Calculated properties

According to r2SCAN, an O atom (bonded to 3 In; 3.81 Å from the defect) at interstitial H (charge +1; as a hydroxyl; nearest metals In at 2.7 Å, In at 2.8 Å, In at 3.1 Å, In at 3.2 Å and In at 3.2 Å) in amorphous In2O3 (a-In2O3) (remark: such values missed their lab check; a learned potential made the glass; includes a lasting rearrangement of the glass) has a NQCC C_Q for ¹⁷O of 5.31 MHz and a η (EFG) of 0.44. At the LAK on r2SCAN geometries level, an O atom (bonded to 2 In and 1 Ga at 1.92 to 2.07 Å) in non-crystalline In–Ga–Zn oxide with [In]:[Ga]:[Zn] = 4:1:1 (pristine structure from quench run 4) (remark: such values missed their lab check; a learned potential made the glass) shows a NQCC C_Q for ¹⁷O of 4.07 MHz. At the HSE06 on r2SCAN geometries level, an O atom (bonded to 1 Ga and 2 Zn; 2.78 Å from the defect) at an O vacancy (charge 0; the missing O was bonded to 1 In and 2 Ga; nearest metals Ga at 1.5 Å, In at 1.7 Å, Ga at 2.5 Å, Zn at 3.3 Å and In at 3.4 Å) in reduced-density amorphous InGaZnO4 (ρ = 5.53 g cm⁻³) (remark: such values missed their lab check; a learned potential made the glass) shows a NQCC C_Q for ¹⁷O of 5.38 MHz. At the LAK on r2SCAN geometries level, an O atom (bonded to 1 In, 1 Ga and 2 Zn; to 1 In, 1 Ga and 1 Zn without the defect; 2.98 Å from the defect) at interstitial H (charge -1; as H on metal; nearest metals Ga at 1.6 Å, Zn at 2.1 Å, Zn at 3.0 Å, In at 3.2 Å and Zn at 3.3 Å) in amorphous In-Ga-Zn oxide (In:Ga:Zn = 1:1:2) (remark: such values missed their lab check; a learned potential made the glass; usually not the lowest form at this charge; includes a lasting rearrangement of the glass) shows a NQCC C_Q for ¹⁷O of -3.40 MHz. According to LAK on r2SCAN geometries, an O atom (bonded to 2 In and 2 Zn; 2.74 Å from the defect) at an O vacancy holding one H (charge +1; as H on metal; the missing O was bonded to 3 In and 1 Zn; nearest metals Zn at 2.1 Å, In at 2.1 Å, In at 2.6 Å, In at 3.1 Å and In at 3.2 Å) in amorphous indium zinc oxide with an atomic In:Zn ratio of 1:2 (remark: such values missed their lab check; a learned potential made the glass) has a NQCC C_Q for ¹⁷O of 2.32 MHz. At the r2SCAN level, an O atom (bonded to 3 In and 1 Zn at 1.98 to 2.17 Å) in amorphous indium zinc oxide with an atomic In:Zn ratio of 1:1 (pristine structure from quench run 3) (remark: such values missed their lab check; a learned potential made the glass) shows a NQCC C_Q for ¹⁷O of 1.96 MHz and a η (EFG) of 0.53. At the r2SCAN level, an O atom (bonded to 1 In, 1 Ga and 2 Zn; 2.83 Å from the defect) at interstitial H (charge +1; as a hydroxyl; nearest metals Zn at 2.3 Å, Zn at 2.3 Å, Zn at 2.5 Å, In at 2.6 Å and In at 2.7 Å) in non-crystalline In–Ga–Zn oxide with [In]:[Ga]:[Zn] = 3:1:2 (remark: such values missed their lab check; a learned potential made the glass) shows a NQCC C_Q for ¹⁷O of -3.29 MHz and a η (EFG) of 0.58. According to LAK on r2SCAN geometries, an O atom (bonded to 1 In and 3 Zn; 2.58 Å from the defect) at interstitial H (charge -1; as a hydroxyl; nearest metals Zn at 2.4 Å, In at 2.6 Å, In at 2.8 Å, In at 2.9 Å and In at 3.1 Å) in non-crystalline In–Ga–Zn oxide with [In]:[Ga]:[Zn] = 5:1:6 (remark: such values missed their lab check; a learned potential made the glass; metals trap two of the electrons, and in HSE06 such forms are almost never as stable as charge +1; includes a lasting rearrangement of the glass) has a NQCC C_Q for ¹⁷O of 2.77 MHz. At the LAK on r2SCAN geometries level, an O atom (of a hydroxyl; neighbours Zn at 2.06 Å (which has 4 O), In at 2.23 Å (6 O), In at 2.28 Å (5 O); H at 0.982 Å; 0.98 Å from the defect) at interstitial H (charge +1; as a hydroxyl; nearest metals In at 2.4 Å, Zn at 2.5 Å, In at 2.6 Å, Zn at 2.9 Å and In at 3.2 Å) in amorphous indium zinc oxide with an atomic In:Zn ratio of 5:1 (remark: such values missed their lab check; a learned potential made the glass) shows a NQCC C_Q for ¹⁷O of -5.26 MHz and a η (EFG) of 0.76. At the HSE06 on r2SCAN geometries level, an O atom (bonded to 3 In and 1 Ga; to 2 In and 2 Ga without the defect; 2.51 Å from the defect) at interstitial H (charge -1; as H on metal; nearest metals Ga at 1.7 Å, Ga at 2.2 Å, In at 2.3 Å, In at 2.9 Å and Ga at 3.1 Å) in amorphous indium gallium oxide with an atomic In:Ga ratio of 1:1 (remark: such values missed their lab check; a learned potential made the glass; usually not the lowest form at this charge; includes a lasting rearrangement of the glass) shows a NQCC C_Q for ¹⁷O of 2.56 MHz. According to HSE06 on r2SCAN geometries, an O atom (bonded to 3 In and 1 Zn; 2.80 Å from the defect) at an O vacancy (charge 0; the missing O was bonded to 3 In and 1 Zn; nearest metals In at 1.7 Å, In at 1.8 Å, In at 2.7 Å, Zn at 2.7 Å and In at 3.6 Å) in amorphous In-Ga-Zn oxide (In:Ga:Zn = 5:1:3) (remark: such values missed their lab check; a learned potential made the glass) has a NQCC C_Q for ¹⁷O of 2.75 MHz. According to r2SCAN, an O atom (bonded to 1 In, 1 Ga and 2 Zn; 3.20 Å from the defect) at an O vacancy (charge 0; the missing O was bonded to 1 In and 2 Zn; nearest metals Zn at 1.6 Å, Zn at 1.7 Å, In at 1.9 Å, Zn at 3.0 Å and Zn at 3.0 Å) in non-crystalline In–Ga–Zn oxide with [In]:[Ga]:[Zn] = 1:3:6 (remark: such values missed their lab check; a learned potential made the glass) has a NQCC C_Q for ¹⁷O of -2.20 MHz and a η (EFG) of 0.29.